When a neutral gallium antisite on the arsenic site (Ga_As) in Ga3AsSb2 (P3m1) (supercell size: 24 atoms, reference: pure elements) is calculated with PET-OMAD-S (machine-learned potential), the defect formation enthalpy ΔHf is 1.44 eV.
When a neutral germanium self-interstitial (Ge_i) in Ge7C (P-3m1) (supercell of 48 atoms, under germanium-rich conditions) is calculated with PET-MAD-S 1.6 (machine-learned potential), the defect formation enthalpy ΔHf is -0.14 eV.
We ran DFT-PBE on a neutral cobalt antisite on the vanadium site (Co_V) in CoVSi (F-43m) (supercell size: 24 atoms, reference: pure elements) and found that its defect formation enthalpy ΔHf is 2.30 eV.
We ran DFT-PBEsol on a neutral H interstitial in TaTi3Si4 (Pmmm) (32-atom cell, from the pure elements) and found that its defect formation enthalpy ΔHf is 0.61 eV.
We ran RPBE on a neutral Ti vacancy (site 1 of 3) in WTi7N8 (P-3m1) (32-atom cell, from the pure elements) (remark: doubtful: it includes the strain energy of another functional's geometry) and found that its defect formation enthalpy ΔHf is 2.52 eV.
When a neutral Au vacancy (next to 12 Au) in CuAu7 (Fm-3m) (32-atom cell, Au-rich) is calculated with DFT-PBE, the defect formation enthalpy ΔHf is 0.25 eV.
We ran DFT-r2SCAN on a neutral N vacancy (site 3 of 4) in Sc7AlN8 (C2/m) (32-atom cell, from the pure elements) (remark: doubtful: it includes the strain energy of another functional's geometry) and found that its defect formation enthalpy ΔHf is 4.10 eV.
When neutral oxygen at an interstitial site (O_i) in CuNa2F4 (P21/c) (supercell size: 28 atoms, reference: pure elements) is calculated with SevenNet-0 (machine-learned potential), the defect formation enthalpy ΔHf is 1.55 eV.
We ran MACE-MPA-0 (machine-learned potential) on a neutral vacancy on the sulfur sublattice (V_S) (site 2 of 2) in Pt3Se4S2 (R3) (supercell size: 36 atoms, reference: pure elements) (remark: doubtful: it includes the strain energy of another functional's geometry) and found that its defect formation enthalpy ΔHf is 1.10 eV.
When a neutral germanium self-interstitial (Ge_i) in ordered Ge0.5Si2.5N4 (Pm) (supercell size: 28 atoms, reference: pure elements) is calculated with MACE-MPA-0 (machine-learned potential), the defect formation enthalpy ΔHf is 4.01 eV.
We ran DFT-PBE on a neutral vacancy on the tin sublattice (V_Sn) in BiSn (Imm2) ((100) biaxial strain ε = +2.4%, 32-atom cell, Sn-rich limit) (remark: doubtful: it includes the strain energy of another functional's geometry) and found that its defect formation enthalpy ΔHf is 0.34 eV.
We ran DFT-PBEsol on a neutral Sb vacancy (site 2 of 2) in a sheet of GeSb2STe3 (28-atom cell, from the pure elements) and found that its defect formation enthalpy ΔHf is 1.80 eV.
When a neutral vacancy on the cadmium sublattice (V_Cd) (site 2 of 3) in Zn3Cd3S5Se (P3m1) (supercell size: 36 atoms, reference: pure elements) is calculated with PBE+D3 (remark: doubtful: it includes the strain energy of another functional's geometry), the defect formation enthalpy ΔHf is 3.56 eV.
When neutral fluorine at an interstitial site (F_i) in hexagonal LiIO3 (supercell size: 30 atoms, reference: pure elements) is calculated with DFT-PBE, the defect formation enthalpy ΔHf is 0.31 eV.
When a neutral vacancy on the iron sublattice (V_Fe) in orthorhombic FeS2 (supercell of 24 atoms, under iron-rich conditions) is calculated with PET-OMat-S (machine-learned potential), the defect formation enthalpy ΔHf is 2.37 eV.
When a neutral vacancy on the silver sublattice (V_Ag) (10-fold site) in Ag4BaSb2 (R-3m) (supercell size: 28 atoms, reference: pure elements) is calculated with DFT-PBEsol, the defect formation enthalpy ΔHf is 0.39 eV.